Q: What does transition-state theory on rev-vdW-DF2//r2SCAN+rVV10 give for the reaction Hf(OtBu)4 → C16H35HfO4* + H* (by C-H scission; Hf(OtBu)4 = tetrakis(tert-butoxo)hafnium) at a full inhibitor layer of ethanol (bound by EtOH → C2H5O* + ½ H2; 5.7 per nm²) on bare Ru(0001) (1.57 nm² cell, gas at 10 Pa) (remark: not checked against measurements; assumes that the H is carried off; the inhibitors move aside, over an unknown barrier; with estimated vibrations)?
A: The log10 of the site-normalized net reaction rate in s⁻¹ at 150 °C, with competing channels neglected is -19.6, the log10 of the site-normalized net reaction rate in s⁻¹ at 250 °C, with competing channels neglected is -17.0 and the log10 of the site-normalized net reaction rate in s⁻¹ at 350 °C, with competing channels neglected is -15.1.

Q: What does transition-state theory on ωB97M-V//r2SCAN+rVV10 give for the reaction O-H* + Hf(NEtMe)4 → O-Hf(NEtMe)3* + HNEtMe (Hf(NEtMe)4 = tetrakis(ethylmethylamido)hafnium) at a full inhibitor layer of bis(dimethylamino)dimethylsilane (bound by SiMe2(NMe2)2 + H* → SiC4H12N* + C2H7N; 2.1 per nm²), less one molecule per cell, on a-SiO₂ slab with 4.1 surface OH per nm² (cell footprint 1.45 nm², gas pressure set to 10 Pa) (remark: not checked against measurements; one patch of a glass that a learned potential made; the reference layer relaxed to a lower form; the slab has a lower form; with estimated vibrations)?
A: The log10 of the site-normalized net reaction rate in s⁻¹ at 150 °C, with competing channels neglected is 4.0, the log10 of the site-normalized net reaction rate in s⁻¹ at 250 °C, with competing channels neglected is 3.2 and the log10 of the site-normalized net reaction rate in s⁻¹ at 350 °C, with competing channels neglected is 2.2.

Task: estimate the transition-state theory on HSE06-D3(BJ)//r2SCAN+rVV10 result for the reaction O-H* + Ru(tmm)(CO)3 → O-Ru(CO)3(tmm·H)* (Ru(tmm)(CO)3 = tricarbonyl(trimethylenemethane)ruthenium) at a full inhibitor layer of acetylacetone (enol) (bound by Hacac + OH* → C5H7O2* + H2O; 3.3 per nm²), less one molecule per cell, on a-HfO₂ slab with 6.7 surface OH per nm² (cell footprint 1.19 nm², gas pressure set to 10 Pa) (remark: not checked against measurements; a higher saddle may lie on the way; an unconfirmed saddle; one patch of a glass that a learned potential made; the product can fall back, so it assumes a further step that takes 1 s; with estimated vibrations).
Answer: log10 of the site-normalized net reaction rate in s⁻¹ at 150 °C, with competing channels neglected -27.6, log10 of the site-normalized net reaction rate in s⁻¹ at 250 °C, with competing channels neglected -25.1 and log10 of the site-normalized net reaction rate in s⁻¹ at 350 °C, with competing channels neglected -23.4

Q: What does transition-state theory on optB88-vdW//r2SCAN+rVV10 give for the reaction N-H* + RuCpEt(CO)2 → N-RuEt(CO)2* + CpH (RuCpEt(CO)2 = dicarbonyl(cyclopentadienyl)(ethyl)ruthenium) at a full inhibitor layer of acetic acid (bound by AcOH + NH2* → C2H3O2* + NH3; 4.3 per nm²), less one molecule per cell, on amorphous Si₃N₄ with 4.3 NH₂ and 4.3 NH per 100 Å² of surface (cell footprint 1.16 nm², gas pressure set to 10 Pa) (remark: not checked against measurements; its edge-sharing tetrahedra may be unusually reactive; one patch of a glass that a learned potential made; the slab has a lower form; with estimated vibrations)?
A: The log10 of the site-normalized net reaction rate in s⁻¹ at 150 °C, with competing channels neglected is -17.4, the log10 of the site-normalized net reaction rate in s⁻¹ at 250 °C, with competing channels neglected is -14.4 and the log10 of the site-normalized net reaction rate in s⁻¹ at 350 °C, with competing channels neglected is -12.4.

Task: estimate the transition-state theory on rev-vdW-DF2//r2SCAN+rVV10 result for the reaction Mo(NtBu)2(NMe2)2 → Mo(NtBu)2(NMe2)* + NMe2* (Mo(NtBu)2(NMe2)2 = bis(tert-butylimido)bis(dimethylamido)molybdenum) at a full inhibitor layer of aniline (bound by aniline → C6H6N* + ½ H2; 2.0 per nm²) on clean tungsten (110) surface (cell footprint 1.48 nm², gas pressure set to 10 Pa) (remark: not checked against measurements; an unconfirmed saddle; the product can fall back, so it assumes a further step that takes 1 s; with estimated vibrations).
Answer: log10 of the site-normalized net reaction rate in s⁻¹ at 150 °C, with competing channels neglected -19.5, log10 of the site-normalized net reaction rate in s⁻¹ at 250 °C, with competing channels neglected -19.5 and log10 of the site-normalized net reaction rate in s⁻¹ at 350 °C, with competing channels neglected -19.5

Task: estimate the transition-state theory on r2SCAN+rVV10 result for the reaction Ru(EtCp)2 → Ru(EtCp)* + EtCp* (Ru(EtCp)2 = bis(ethylcyclopentadienyl)ruthenium) on wurtzite CoO(0001) with 5.7 bridging OH per nm² (a model of cobalt's native oxide) (1.40 nm² cell, gas at 10 Pa) (remark: this method missed its lab check on sticking probabilities; a lower path may exist; the product can fall back, so it assumes a further step that takes 1 s; the saddle covers only part of the step; with estimated vibrations).
Answer: log10 of the site-normalized net reaction rate in s⁻¹ at 150 °C, with competing channels neglected -22.2, log10 of the site-normalized net reaction rate in s⁻¹ at 250 °C, with competing channels neglected -20.7, log10 of the site-normalized net reaction rate in s⁻¹ at 350 °C, with competing channels neglected -19.6 and log10 of the site-normalized net reaction rate in s⁻¹ at 450 °C, with competing channels neglected -18.9

Q: What does transition-state theory on HSE06-D3(BJ)//r2SCAN+rVV10 give for the reaction BuSH → SBu* + H* (by S-H scission, opening one of the surface's Si-Si bonds; BuSH = butanethiol) on Si(100)-2×1 fully covered by H–Si–Si–OH dimers with the same orientation along the row (cell footprint 1.18 nm², gas pressure set to 10 Pa) (remark: r2SCAN+rVV10 missed its lab check on sticking probabilities; the product can fall back, so it assumes a further step that takes 1 s; with estimated vibrations)?
A: The log10 of the site-normalized net reaction rate in s⁻¹ at 150 °C, with competing channels neglected is -13.1, the log10 of the site-normalized net reaction rate in s⁻¹ at 250 °C, with competing channels neglected is -11.3, the log10 of the site-normalized net reaction rate in s⁻¹ at 350 °C, with competing channels neglected is -11.7 and the log10 of the site-normalized net reaction rate in s⁻¹ at 450 °C, with competing channels neglected is -12.1.

Task: estimate the transition-state theory on r2SCAN+rVV10 result for the reaction MoOF4 → MoOF3* + F* at a full inhibitor layer of butanethiol (bound by BuSH → C4H9S* + ½ H2; 5.6 per nm²), less one molecule per cell, on pristine TiN(100) (cell footprint 1.78 nm², gas pressure set to 10 Pa) (remark: not checked against measurements; from a constrained structure, not a true saddle; the adsorbed precursor is ionized, so this holds only at about one per cell; the inhibitors move aside, over an unknown barrier; the product can fall back, so it assumes a further step that takes 1 s; the reference layer relaxed to a lower form; the top may be a constrained point on the way into the layer; with estimated vibrations).
Answer: log10 of the site-normalized net reaction rate in s⁻¹ at 250 °C, with competing channels neglected 4.2, log10 of the site-normalized net reaction rate in s⁻¹ at 400 °C, with competing channels neglected 2.8 and log10 of the site-normalized net reaction rate in s⁻¹ at 550 °C, with competing channels neglected -0.3